When an O atom (in HIOSb; bonded to H and Sb; accepting an H bond from O, donating an H bond to O) of the adsorbed product of the step O-SbI2* + H2O → O-SbI(OH)* + HI (earlier: SbI3 binds at O-H and loses I as HI) on silanol-terminated SiO₂ (α-cristobalite, (101) face) with 4.9 single ≡Si–OH sites per nm² (surface concentration Γ = 0.61 nm⁻²) is calculated with HSE06 ΔSCF on r²SCAN+rVV10 geometries (remark: its lab check passed, but had no case like this; the product may have lower forms; less sure, as electrons probably drifted into a level that the hole pulls down), the core-level O 1s binding energy (from the vacuum level of the adsorbate-free surface, calibrated to one measured line) is 537.68 eV and the core-level O 1s binding-energy shift (relative to the substrate's own line) is -0.27 eV.
We ran PBEsol ΔSCF on r²SCAN+rVV10 geometries on a surface O atom (bonded to H and 3 Zn; level with the adsorbate-free surface's top heavy atom) beside the adsorbed product of the step N2H4 → NHNH2* + H* (N2H4 dissociates at a bond to H) on ZnO(10-10) (wurtzite, clean surface) (surface concentration Γ = 0.75 nm⁻²) (remark: the product may have lower forms) and found that its core-level O 1s binding energy (from the vacuum level of the adsorbate-free surface, calibrated to one measured line) is 537.27 eV and its core-level O 1s binding-energy shift (relative to the substrate's own line) is 1.66 eV.
We ran r²SCAN ΔSCF on r²SCAN+rVV10 geometries on a surface O atom (bonded to 3 Hf, and to S of the adsorbate; 2.5 Å below the adsorbate-free surface's top heavy atom) beside intact adsorbed SO2 on amorphous HfO₂ surface with OH at an areal density of 6.7 nm⁻² (surface concentration Γ = 0.84 nm⁻²) (remark: its lab check passed, but had no case like this; one small patch, and a learned potential made the glass) and found that its core-level O 1s binding energy (from the vacuum level of the adsorbate-free surface, calibrated to one measured line) is 535.82 eV, its core-level O 1s binding-energy shift (relative to the substrate's own line) is 1.47 eV, its initial-state part of the O 1s shift (relative to the substrate's own line) is 1.27 eV and its final-state (screening) part of the O 1s shift (relative to the substrate's own line) is 0.20 eV.
When a surface O atom (bonded to 5 Al; 2.2 Å below the adsorbate-free surface's top heavy atom; one of 2 alike) beside intact adsorbed SnCl4 on Al₂O₃(0001) (α phase, clean surface) (surface concentration Γ = 0.73 nm⁻²) is calculated with HSE06 ΔSCF on r²SCAN+rVV10 geometries (remark: its lab check passed, but had no case like this; partly dissociated, with a bond stretched by over 18%; at best metastable, as a reacted form is lower), the core-level O 1s binding energy (from the vacuum level of the adsorbate-free surface, calibrated to one measured line) is 535.63 eV and the core-level O 1s binding-energy shift (relative to the substrate's own line) is 0.40 eV.
We ran r²SCAN ΔSCF on r²SCAN+rVV10 geometries on a surface O atom (bonded to H, and to C of the adsorbate; accepting an H bond from O, donating an H bond to O; 1.4 Å above the adsorbate-free surface's top heavy atom) beside reacted butanal (turned into C4H9O2 (with OH from the slab, on Ti)) on hydroxylated anatase TiO₂(001) surface (4.7 terminal OH/nm²) (surface concentration Γ = 0.78 nm⁻²) (remark: the real surface's full reconstruction is left out; other products may be lower) and found that its core-level O 1s binding energy (from the vacuum level of the adsorbate-free surface, calibrated to one measured line) is 538.36 eV, its core-level O 1s binding-energy shift (relative to the substrate's own line) is 2.71 eV, its initial-state part of the O 1s shift (relative to the substrate's own line) is 0.63 eV and its final-state (screening) part of the O 1s shift (relative to the substrate's own line) is 2.08 eV.
We ran PBEsol ΔSCF on r²SCAN+rVV10 geometries on an O atom (in HO2; bonded to O, and to 3 La of the surface) of the adsorbed product of the step OH* + H2O2 → OOH* + H2O on hydroxylated hexagonal La2O3(0001), with 10.0 OH per nm² (coverage 0.83 per nm²) (remark: its lab check passed, but had no case like this; one of several forms of this termination; the surface is metastable, as it has a lower form; the product may have lower forms; a little less sure, as it converged slowly) and found that its core-level O 1s binding energy (from the vacuum level of the adsorbate-free surface, calibrated to one measured line) is 535.36 eV.
When a surface O atom (bonded to Zr, and to Si of the adsorbate; 0.7 Å above the adsorbate-free surface's top heavy atom) beside the adsorbed product of the step SiCl3* → SiCl2* + Cl* (earlier: Si2Cl6 dissociates at its bond to SiCl3; SiCl3 = trichlorosilyl) on pristine (-111) facet of m-ZrO₂ (surface concentration Γ = 0.75 nm⁻²) is calculated with HSE06 ΔSCF on r²SCAN+rVV10 geometries (remark: its lab check passed, but had no case like this; the product may have lower forms), the core-level O 1s binding energy (from the vacuum level of the adsorbate-free surface, calibrated to one measured line) is 535.32 eV and the core-level O 1s binding-energy shift (relative to the substrate's own line) is 0.14 eV.
We ran PBEsol ΔSCF on r²SCAN+rVV10 geometries on an O atom (bonded to 2 Si of the surface) of adsorbed atomic O on Si₀.₅Ge₀.₅(100) with Si–OH and Ge–H on every dimer, alternating sides along the dimer row (surface concentration Γ = 0.82 nm⁻²) (remark: one random arrangement of the alloy; a bond of the surface opens) and found that its core-level O 1s binding energy (from the vacuum level of the adsorbate-free surface, calibrated to one measured line) is 535.63 eV.
We ran HSE06 ΔSCF on r²SCAN+rVV10 geometries on a surface O atom (bonded to 3 Cu, and to C of the adsorbate; 0.2 Å below the adsorbate-free surface's top heavy atom) beside intact adsorbed hexafluoroacetylacetone (enol) on clean Cu₂O(111) (surface concentration Γ = 0.81 nm⁻²) (remark: its lab check passed, but had no case like this; another termination may be more stable; the surface is metastable, as it has a lower form; includes a rearrangement of the slab; at best metastable, as a reacted form is lower) and found that its core-level O 1s binding energy (from the vacuum level of the adsorbate-free surface, calibrated to one measured line) is 537.25 eV and its core-level O 1s binding-energy shift (relative to the substrate's own line) is 1.57 eV.